Calculated properties

compound; case; method; remark; result
SiO2(101) (α-cristobalite, single SiOH: 4.9 nm⁻²); "N atom (in a molecule with no bond to the surface; bonded to 2 H and C; accepting an H bond from O, donating an H bond to O) of intact adsorbed tBuNH2, coverage 0.61 per nm²"; PBEsol ΔSCF on r2SCAN+rVV10 geometries; its lab check passed, but had no case like this; EB(N 1s) (adsorbate-free surface E_vac = 0, calibrated to one experimental line) 405.02 eV
fluorinated m-HfO2(001) with 7.6 bridging F/nm²; N atom (bonded to N) of intact adsorbed N2O, coverage 0.95 per nm²; HSE06 ΔSCF on r2SCAN+rVV10 geometries; "its lab check passed, but had no case like this; one of several forms of this termination; the surface is metastable, as it has a lower form; less sure, as electrons probably drifted into a level that the hole pulls down"; EB(N 1s) (adsorbate-free surface E_vac = 0, calibrated to one experimental line) 408.52 eV
beta-Si3N4 (10-10) (clean surface); "surface N atom (bonded to H and 2 Si; donating an H bond to N; level with the adsorbate-free surface's top heavy atom) beside reacted aniline (split into C6H6N (on Si) and H (on N)), coverage 0.76 per nm²"; PBEsol ΔSCF on r2SCAN+rVV10 geometries; "its lab check passed, but had no case like this; other products may be lower"; "EB(N 1s) (adsorbate-free surface E_vac = 0, calibrated to one experimental line) 403.37 eV; N 1s binding energy shift relative to the substrate peak -0.29 eV"
bare AlN(10-10); "N atom (in C6H14N; bonded to 2 C, and to Al of the surface) of the adsorbed product of the step SiH3(NiPr2) → SiH3* + NiPr2*, coverage 1.08 per nm²"; HSE06 ΔSCF on r2SCAN+rVV10 geometries; "its lab check passed, but had no case like this; the product may have lower forms"; "EB(N 1s) (adsorbate-free surface E_vac = 0, calibrated to one experimental line) 402.62 eV; N 1s binding energy shift relative to the substrate peak 1.50 eV"
bare, unpassivated (100) TiN; N atom (bonded to H and 2 C, and to Ti of the surface) of intact adsorbed HNEtMe, coverage 0.86 per nm²; RPBE ΔSCF on r2SCAN+rVV10 geometries; "its lab check passed, but had no case like this; the hole is probably overscreened in this small cell"; "N 1s core-level binding energy relative to EF (calibrated against one experimental peak) 400.92 eV; N 1s binding energy shift relative to the substrate peak 3.70 eV"
(2×1)-reconstructed Si(100) surface with each dimer atom capped by one H; N atom (bonded to 2 H, and to Si of the surface) of intact adsorbed NH2, coverage 0.85 per nm²; HSE06 ΔSCF on r2SCAN+rVV10 geometries; "its lab check passed, but had no case like this; at best metastable, as a reacted form is lower; a bond of the surface opens"; EB(N 1s) (adsorbate-free surface E_vac = 0, calibrated to one experimental line) 403.03 eV
bare Ge(100) slab with p(2×2) dimer buckling; N atom (bonded to H and 2 C, and to Ge of the surface) of intact adsorbed HNMe2, coverage 0.78 per nm²; PBEsol ΔSCF on r2SCAN+rVV10 geometries; -; EB(N 1s) (adsorbate-free surface E_vac = 0, calibrated to one experimental line) 405.66 eV